Formula; Symmetry; Theory; Result
CuCr2O7·2H2O; #14; r2SCAN+rVV10 shifted to the HSE06 gap; "n(589 nm) at 19° from c 2.01; index of refraction for b-polarized light (589 nm) 2.11; refractive index n at 35° from [100] (λ = 589 nm) 2.16"
Ir3YP; #107; r2SCAN; "interband contribution to ε_2 at 0.5 eV 41; interband contribution to ε_2 at 0.75 eV 42; interband contribution to ε_2 at 1 eV 49; interband contribution to ε_2 at 1.25 eV 55; interband contribution to ε_2 at 1.5 eV 34; interband contribution to ε_2 at 2 eV 21"
BaIr2Sn2; P4/nmm; r2SCAN; "main component V_zz of the EFG tensor at Ba 2.69 ×10²¹ V/m²; asymmetry parameter of the electric field gradient at Ba 0.00; magnitude of the Ba quadrupole coupling constant 15.3 MHz; highest Ba NQR frequency 7.67 MHz"
ZrGeTe3Se; #36; r2SCAN with spin–orbit coupling; r2SCAN band gap with spin-orbit coupling 0.28 eV